Computed values

Ni₂Sb₂Te in P6₃mc; r2SCAN; V/N 21 A^3/atom
Cs₂Ag₂GeS₄ in Pccm; r2SCAN; magnetic moment per atom 0.0 μ_B/atom
CeMgNi₄ in F-43m; r²SCAN+rVV10; density ρ 7.95 g cm⁻³; ΔE vs. competing phases -49 meV per atom; cohesive energy 4.62 eV/atom; density of states at the Fermi level 0.27 per eV per atom
barium monouranate in I4₁/a; r²SCAN+rVV10; magnetic moment per atom 0.0 μ_B/atom
AlGaN₂ (3C polytype, 40 µm layer, dopant conc. 2E+15 cm⁻³); PBE bands corrected to HSE06 with PBE electron-phonon scattering, in energy-diffusion and device equations; BV 7030 V; peak breakdown field 2.58 MV/cm
LaAg₂ in Imma; r²SCAN+rVV10; density ρ 8.24 g cm⁻³; cohesive energy 3.81 eV/atom; density of states at the Fermi level 0.79 per eV per atom
SnTaS₂ in P6₃/mmc; r²SCAN+rVV10; formation energy per atom -1.0 eV/atom
Pd₂As₃Se in P2₁; r2SCAN; formation energy per atom -0.4 eV/atom
Pb₂CdTeO₆ in R-3; r²SCAN+rVV10; electron DOS mass 1.27 m_0; electron effective mass in the lightest direction 0.69 m_0; electron effective mass in the heaviest direction 1.57 m_0; splitting between the lowest and next conduction bands at the conduction band minimum 3.68 eV; hole density-of-states effective mass 5.03 m_0; hole effective mass in the lightest direction 1.60 m_0
(0001) TlBiCl₆ surface in P312; HSE06, with the vacuum from r²SCAN+rVV10; IP_HSE06 8.12 eV; depth of the HSE06 conduction band minimum below the vacuum level 5.51 eV
BeSiP2 in I-42d, (110) surface; HSE06, with the vacuum from r²SCAN+rVV10; IP_HSE06 6.02 eV; depth of the HSE06 conduction band minimum below the vacuum level 4.17 eV
PbLaCuS₃ in Pnma; r²SCAN+rVV10; theoretical band gap 1.7 eV; vs observed: PbLaCuS3 (orthorhombic): band gap = 1.5 eV (approximate)